Simulation summary

TlVO3 [Pbcm] was studied in r²SCAN+rVV10, where its calculated minimum direct band gap equals 3.03 eV.